hexagonal YCuSi (space group P63/mmc), La_Y defect, on 1 of 8 sublattice sites by MS1 (remark: doubtful: it includes the strain energy of another functional's geometry) -> ΔE_sub 0.37 eV
orthorhombic LaAu (space group Pnma) by PET-MAD-S 1.6 (machine-learned potential) -> cell volume per atom 27.5 Å3/atom
monoclinic Hf2BiSb5 (space group Cm) by PET-OMat-S (machine-learned potential) -> isotropic shear modulus μ (Hill approximation) 26.75 GPa, VRH Young's modulus 71.36 GPa, ω_max(Γ) of the simulation cell 163.2 cm-1, mixing energy relative to HfBi3 and HfSb3 in the Cmcm structure 6.520 meV atom⁻¹, Hill-averaged Poisson ratio 0.334, longitudinal sound speed in the polycrystalline material 3.372 km/s
monoclinic LaPd5Ag2 (space group C2/m), Li_Pd defect (next to 4 Ag, 2 La and 6 Pd), on 1 of 20 sublattice sites by DFT-HSE06 (remark: doubtful: the average over energy may be far from the value at the Fermi level itself, and can even change the other way) -> DOS within ~0.4 eV of E_F 0.173 states/eV per atom